{"compound": "Al5AgS8", "space_group": "F-43m, cubic", "method": "r²SCAN", "ΔHf [eV atom⁻¹]": -1.15}
{"compound": "MgZr3O", "space_group": "Pm-3m, cubic", "method": "MACE-MPA-0 (machine-learned potential)", "vL (polycrystal) [km s⁻¹]": 5.915, "shear sound speed (polycrystalline) [km s⁻¹]": 3.252, "θD from elastic constants [K]": 407.7}
{"compound": "PtRh", "space_group": "R-3m, rhombohedral", "method": "r²SCAN", "density ρ [g/cc]": 17.04, "average distance from each atom to its closest neighbor [Å]": 2.736, "unit-cell parameter a [Å]": 2.741, "unit-cell edge length c [Å]": 13.39, "mean distance between the rhodium site and the 12 closest atoms [Å]": 2.738}
{"compound": "PdIn2SnBi", "space_group": "P3m1, trigonal", "method": "PET-OMat-S (machine-learned potential)", "shear modulus (VRH average) [GPa]": 9.63, "E_Hill [GPa]": 27.06, "C11 [GPa]": 56.63, "C12 [GPa]": 39.77, "C13 [GPa]": 45.21, "C33 [GPa]": 55.42}
{"compound": "Ag2ZnSiS4", "space_group": "I-42m", "method": "vdW-DF2", "θD from elastic constants [K]": 255.1}
{"compound": "ScRuCo2C", "space_group": "P4/mmm, tetragonal", "system": "ε_biax = -2% in the (001) plane", "method": "HSE06", "calculated bandgap [eV]": 0.00}
{"compound": "Ca4CoCuAg2N2", "space_group": "I4/mmm, tetragonal", "system": "constrained to the Sr4CoCuAg2N2 lattice", "method": "GGA-PBEsol", "magnetic moment [Bohr magnetons per atom]": 0.08}
{"compound": "In2Al", "space_group": "C2/m, monoclinic", "method": "GGA-PBEsol", "ΔHf [eV atom⁻¹]": 0.12}
{"compound": "LiAlS2", "space_group": "P-4m2, tetragonal", "method": "HSE06", "ΔHf [eV atom⁻¹]": -1.39}
{"compound": "In2Sc3P2N3", "space_group": "C2/m", "method": "HSE12s", "density of electronic states g(E) within roughly 0.4 eV on either side of the Fermi level [states/eV per atom]": 0.137}
{"compound": "MgCd6SeTe6", "space_group": "R3m, rhombohedral", "method": "r²SCAN", "mean atomic volume [Å³/atom]": 34.0}
{"compound": "ZrHfSe2Te2", "space_group": "P2/m, monoclinic", "method": "HSE06", "remark": "doubtful: it includes the strain energy of another functional's geometry", "ΔHf [eV atom⁻¹]": -1.27}
{"compound": "TiV2Co6Sn3", "space_group": "Immm, orthorhombic", "system": "P = 4 GPa", "method": "r2SCAN+rVV10", "magnetic moment [Bohr magnetons per atom]": 0.67}
{"compound": "Al2BiAsTe4", "space_group": "P2/m, monoclinic", "method": "LDA", "ΔHf [eV atom⁻¹]": -0.08}
{"compound": "NiGaP", "space_group": "F-43m", "method": "MACE-MPA-0 (machine-learned potential)", "lowest zone-center optical phonon frequency (negative if imaginary) [cm-1]": 165.8}
{"compound": "BaMgIn3", "space_group": "I-4m2", "system": "+0.5% biaxial strain in the (001) plane", "method": "HSE06", "calculated bandgap [eV]": 0.00}
{"compound": "ZrTiTa4Mo6", "space_group": "C2/m, monoclinic", "method": "GGA-PBEsol", "mean atomic volume [Å³/atom]": 16.4}
{"compound": "Pt3Rh", "space_group": "Pm-3m", "method": "HSE12s+SOC", "density of electronic states g(E) within roughly 0.2 eV on either side of the Fermi level [states/eV per atom]": 1.238, "Fermi-surface average of vF [10⁵ m/s]": 3.097}
{"compound": "Mo2InGaO8", "space_group": "Imm2, orthorhombic", "method": "r2SCAN+rVV10", "calculated bandgap [eV]": 0.00}
{"compound": "NaIn2GaBr4", "space_group": "P2/m, monoclinic", "method": "OFR2", "me* [m0]": 0.29}
{"compound": "thortveitite (Sc2Si2O7)", "system": "ε_biax = +1.5% in the (100) plane", "method": "HSE06", "calculated bandgap [eV]": 6.28}
{"compound": "half-Heusler VCoGe", "method": "r²SCAN", "unit-cell parameter a [Å]": 5.469, "density ρ [g/cc]": 7.412, "average distance from each atom to its closest neighbor [Å]": 2.368}
{"compound": "FeNi2S4", "space_group": "C2/m, monoclinic", "system": "constrained to the FeNi2Se4 lattice", "method": "HSE06", "remark": "doubtful", "magnetic moment [Bohr magnetons per atom]": 0.29}
{"compound": "PtSBr2", "space_group": "P21/m", "system": "+2% biaxial strain in the (100) plane", "method": "vdW-DF-C09", "calculated minimum direct energy gap [eV]": 1.240}